[DFT-LDA] NiS2, sheet: valence band maximum below the vacuum level = 5.5 eV
[HSE06 hybrid DFT] ThCd2 (P6/mmm), (11-20) surface, 5.0 Å film (remark: doubtful: it includes the strain energy of another functional's geometry): surface formation energy = 0.9 J/m2
[r2SCAN meta-GGA] GaRu₄Ti₅ (P4/mmm, No. 123), neutral ruthenium monovacancy (site 1 of 2), 40-atom supercell, referenced to the pure elements (remark: doubtful): formation energy = 2.7 eV
[r2SCAN meta-GGA] Cd₂Sm, (101̄0) surface slab, ca. 9 Å thick: total magnetic moment per atom = 2.2 μ_B/atom